formula, symmetry, system, functional, remark, formation energy [eV]
cubic Ca3SbBr3, Pm-3m, "neutral Ca-site vacancy, 28-atom cell, from the pure elements", r²SCAN, -, 4.91
Ta2InSe2S2, Cm, "neutral Se vacancy, 35-atom cell, from the pure elements", MACE-MPA-0 (machine-learned potential), -, 2.65
tetragonal Ba5Sr4, I4/mmm, "neutral Sr-on-Ba antisite defect (next to 4 Ba and 4 Sr), 27-atom cell, Ba-rich", PET-MAD-S 1.6 (machine-learned potential), -, 0.00
hexagonal IrB3, P-6m2, "neutral Ir-site vacancy, 72-atom cell, Ir-rich", PBEsol, doubtful, 0.35
monoclinic TiSi7C8, Cm, "neutral C-site vacancy (site 4 of 8), 32-atom cell, from the pure elements", vdW-DF-cx, doubtful: it includes the strain energy of another functional's geometry, 3.71
tetragonal FrTl2Cl3, I4/mmm, "neutral Cl-site vacancy (next to 1 Fr and 5 Tl), 30-atom cell, from the pure elements", r²SCAN, -, 3.51
CaMgAl4, F-43m, "neutral Al vacancy, 48-atom cell, from the pure elements", r2SCAN+D3(BJ), doubtful: it includes the strain energy of another functional's geometry, 0.95
LaRh2P2, P3221, "neutral Rh-on-P antisite, 30-atom cell, from the pure elements", r²SCAN, -, 2.20
trigonal TiSn2PtSe8, P3m1, "neutral Se-site vacancy (site 7 of 8), 36-atom cell, from the pure elements", LDA, doubtful: it includes the strain energy of another functional's geometry, 1.31
monoclinic La3Cu3Al, P21/m, "neutral Cu-site vacancy (9-fold site), 28-atom cell, from the pure elements", r²SCAN, -, 0.75
Pt3SSe2Te3, Cm, "neutral Se vacancy (site 2 of 2), 27-atom cell, from the pure elements", MS2, doubtful: it includes the strain energy of another functional's geometry, 1.79
tetragonal Nb2Pd9Bi, P4/mmm, "neutral Pd-on-Nb antisite defect, 24-atom cell, from the pure elements", PBEsol, -, 0.58
orthorhombic Sc2Pd5Al, Pbam, "neutral interstitial N atom, 32-atom cell, from the pure elements", PET-MAD-S 1.6 (machine-learned potential), -, 0.46
MgVRuCo, F-43m, "neutral Co vacancy, 32-atom cell, from the pure elements", PBEsol, -, 2.17
monoclinic ordered Zr0.5Ti0.5Sb, P21, "neutral native Ti interstitial, 32-atom cell, from the pure elements", r²SCAN, -, 2.85
CrAl7, Fm-3m, "neutral Cr vacancy, 32-atom cell, Al-rich", mBEEF, -, 0.33
tetragonal Co2AuS4, I41/amd, "neutral Au-site vacancy, 28-atom cell, from the pure elements", GAM, doubtful: it includes the strain energy of another functional's geometry, 0.24
Zr2RhPt3Si4, P-4m2, "neutral Si vacancy (site 1 of 3), 40-atom cell, from the pure elements", MS-B86bl, doubtful: it includes the strain energy of another functional's geometry, 2.01
Cd4Hg2Se5Te, Cm, "neutral Se vacancy (site 3 of 5), 36-atom cell, from the pure elements", r²SCAN, -, 2.07
Al6As5Sb, C222, "neutral As-on-Al antisite (next to 3 As and 1 Sb), 24-atom cell, from the pure elements", PBEsol, -, 1.93
tetragonal ScAu4Zn3, P4/mmm, "neutral Au-site vacancy, 32-atom cell, from the pure elements", r2SCAN+SOC, doubtful: it includes the strain energy of another functional's geometry, 0.73
cubic Mn2RhGa, F-43m, "neutral Ga-on-Mn antisite defect (next to 4 Mn and 4 Rh), 32-atom cell, from the pure elements", PET-OMat-S (machine-learned potential), not the ground state, -0.23
triclinic ZnGaAlSe3Te, P1, "neutral Al-on-Zn antisite defect, 35-atom cell, from the pure elements", PBEsol, -, 0.91
hexagonal ZnMoN2, P63mc, "neutral Zn-on-Mo antisite defect, 32-atom cell, from the pure elements", PET-OMat-S (machine-learned potential), -, 5.00